DFT results

At the r2SCAN level, orthorhombic Fe3GaN in Cmcm, orthorhombic ((001)-plane biaxial strain: +1%) shows a magnetic moment per atom of 1.4 μB per atom.